Interstitial Ta in β-Si3N4 in P63/m was studied in HSE06 (remark: a lower state may be missing; this method missed its lab check), where its highest stable charge state equals 3 e and its lowest stable charge state equals -1 e.
Within r2SCAN with HSE06 band edges, Rh on Si's site in diamond cubic Si in Fd-3m is found to have a highest stable charge state of 1 e.
Within HSE06, interstitial Mn in Si2ON2 in Cmc21 (remark: a lower state may be missing; this method missed its lab check) is found to have a highest stable charge state of 2 e and a lowest stable charge state of -3 e.
Fluorine in an interstitial position (F$_{i}$) in ordered InAs$_{0.25}$P$_{0.75}$ in P$\bar{4}$3m, No. 215 (an ordered alloy) was studied in DD-RSH-CAM (remark: a lower state may be missing; a further charge may be stable; this method missed its lab check), where its highest stable charge state equals 1 e and its lowest stable charge state equals -1 e.
Within HSE06, a substitutional scandium impurity at the niobium site (Sc$_{Nb}$) in B-niobium(V) oxide in C2/c, No. 15 (remark: a further charge may be stable) is found to have a highest stable charge state of 0.00 e and a lowest stable charge state of -2 e.
A substitutional calcium impurity at the aluminum site (Ca$_{Al}$) in wurtzite aluminum nitride was studied in r2SCAN with HSE06 band edges (remark: a further charge may be stable; this method missed its lab check), where its highest stable charge state equals 0.00 e and its lowest stable charge state equals -1 e.
A substitutional silicon impurity at the arsenic site (Si$_{As}$) in zincblende boron arsenide was studied in r2SCAN with HSE06 band edges (remark: this method missed its lab check), where its highest stable charge state equals 0.00 e and its lowest stable charge state equals -1 e.
Within r2SCAN with HSE06 band edges, phosphorus in an interstitial position (P$_{i}$) in ordered PbZr$_{0.5}$Ti$_{0.5}$O$_3$ in R3m, No. 160 (remark: a lower state may be missing) is found to have a highest stable charge state of 5 e.
Aluminum in an interstitial position (Al$_{i}$) in zincblende Ge$_{0.5}$Si$_{0.5}$ was studied in r2SCAN with HSE06 band edges (remark: a lower state may be missing), where its highest stable charge state equals 1 e and its lowest stable charge state equals 0.00 e.
A substitutional gold impurity at the hafnium site (Au$_{Hf}$) in monoclinic hafnia was studied in DD-RSH-CAM, where its highest stable charge state equals 1 e and its lowest stable charge state equals -3 e.
Within HSE06, a substitutional indium impurity at the arsenic site (In$_{As}$) in monoclinic arsenic selenide (on the 4e site with 3 Se neighbours at a mean 2.42 Å) (remark: a further charge may be stable) is found to have a highest stable charge state of 0.00 e.
Within DD-RSH-CAM, a substitutional boron impurity at the barium site (B$_{Ba}$) in tetragonal BTO (remark: the perfect host is probably unstable at 0 K; this method missed its lab check) is found to have a highest stable charge state of 1 e and a lowest stable charge state of 0.00 e.
Molybdenum in an interstitial position (Mo$_{i}$) in alpha-beryllium oxide was studied in DD-RSH-CAM (remark: a lower state may be missing; the carriers may be the host's own; a charge may not be stable; the guest may have taken a host atom's site; a further charge may be stable; this method missed its lab check), where its highest stable charge state equals 6 e.
Within r2SCAN+rVV10 with HSE06 band edges, a substitutional calcium impurity at the molybdenum site (Ca$_{Mo}$) in 2H-molybdenum disulphide in P6$_3$/mmc, No. 194 (remark: a further charge may be stable) is found to have a highest stable charge state of 0.00 e and a lowest stable charge state of -2 e.
A substitutional tin impurity at the copper site (Sn$_{Cu}$) in copper(I) oxide in Pn$\bar{3}$m, No. 224 was studied in HSE06, where its highest stable charge state equals 1 e.
Within HSE06, B on O's site in hexagonal La2O3 in P-3m1 (on the 1a site with 6 La + 6 O neighbours at a mean 2.94 Å) (remark: a further charge may be stable) is found to have a highest stable charge state of 5 e and a lowest stable charge state of -3 e.
A substitutional tellurium impurity at the antimony site (Te$_{Sb}$) in zincblende aluminum antimonide was studied in r2SCAN+rVV10 with HSE06 band edges (remark: a charge may not be stable; a further charge may be stable; this method missed its lab check), where its highest stable charge state equals 1 e and its lowest stable charge state equals -1 e.
Within r2SCAN with HSE06 band edges, As on Ta's site in Ta3N5 in Cmcm (on the 8f site with 6 N neighbours at a mean 2.09 Å) (remark: a lower state may be missing; a charge may not be stable; a further charge may be stable) is found to have a highest stable charge state of 4 e.
Within r2SCAN with HSE06 band edges, a substitutional carbon impurity at the gallium site (C$_{Ga}$) in CuAu-I Ga$_{0.5}$Al$_{0.5}$As (an ordered alloy) (remark: this method missed its lab check) is found to have a highest stable charge state of 1 e and a lowest stable charge state of -1 e.
Within r2SCAN with HSE06 band edges, interstitial Mo in 4H-SiC in P63mc (remark: a lower state may be missing; a charge may not be stable) is found to have a highest stable charge state of 4 e.
Within DD-RSH-CAM, Si on Ga's site in α-Ga2O3 in R-3c (remark: this method missed its lab check) is found to have a highest stable charge state of 1 e and a lowest stable charge state of 0.00 e.
V_Bi point defect in a suspended BiOCl monolayer was studied in HSE06 (remark: a further charge may be stable), where its most positive stable charge state equals 0.00 e and its most negative stable charge state equals -2 e.
Substitutional bismuth (Bi$_{Ge}$) in diamond-cubic germanium was studied in HSE06 (remark: this method missed its lab check), where its highest stable charge state equals 1 e and its lowest stable charge state equals 0.00 e.
A substitutional arsenic impurity at the tantalum site (As$_{Ta}$) in B-tantala was studied in DD-RSH-CAM (remark: the carriers may be the host's own; a charge may not be stable), where its highest stable charge state equals 2 e.